Calculated properties

CoAl6 [Immm] | PBE | near-Fermi-level density of states (DOS, window half-width ≈ 0.2 eV) 0.337 states/eV per atom
δ-Al3Pd2 | r²SCAN | a 4.204 angstrom | c 5.190 angstrom [measured: a = 4.216, c = 5.166 Å (hexagonal, X-ray diffraction)]
rhombohedral Nb3HfC4 [R-3m], point defect V_Nb⁰ (site 1 of 2), 32-atom cell, μi = μi(pure element) | MACE-MPA-0 (machine-learned potential) | defect formation enthalpy ΔHf 5.63 eV
cubic ScNaCs2I6 [Fm-3m], (110) face, film 8.4 angstroms in thickness | PBEsol | electron affinity χ 3.35 eV
tetragonal SnTi2Sr3O9 [P4/mmm], point defect N_O (site 1 of 4), sublattice concentration 1/18 | PBE | total magnetic moment per cell 1 Bohr magnetons | largest local magnetic moment (spin contribution) 0.479 Bohr magnetons
trigonal zirconium(IV) sulfide (ZrS2) [P-3m1], isolated sheet, 3 layers thick | r²SCAN | electron affinity χ 5.41 eV
trigonal ZnHgCdSe3 [P3m1], (11-20) face, film 6.3 angstroms in thickness | PBE (remark: doubtful: it includes the strain energy of another functional's geometry) | surface energy per unit area 0.21 J m-2
GeSi2 [P3m1], P substituting for Si (next to 4 Si), 1 in 16 | PET-OMat-S (machine-learned potential) | energy of substitution 0.18 eV
CaCN2 [R-3m], neutral N-on-C antisite, 32-atom cell | PBE | mean radial displacement of the defect's first coordination shell (positive outward) -0.004 angstrom | maximum atomic displacement in the host lattice 0.018 angstrom
MgHgSe2 [R3m], (11-20) surface, 8.6 Å film | HSE06@PBE | calculated energy band gap 2.17 eV
Bi2BrICl4, sheet | HSE06@PBE (remark: doubtful) | electron affinity χ 3.94 eV
CaF2-type Ga2Pt, point defect Au_Pt, sublattice concentration 1/8 | r²SCAN (remark: doubtful) | energy of substitution 1.12 eV
orthorhombic AuCoFe2 [Pmmm], (110) face, film 4.3 angstroms in thickness | EAM (force field) | surface energy per unit area 1.45 J m-2
cubic ordered Si0.375Ge0.625 [P-43m] | LDA | V/N 20.9 Å^3/atom
tetragonal ordered InSb0.25As0.75 [I-42m] | r2SCAN+SOC | calculated energy band gap 0.00 eV
ReMoW2SeS7, isolated sheet | PBEsol | net magnetic moment μ 0.06 μ_B/atom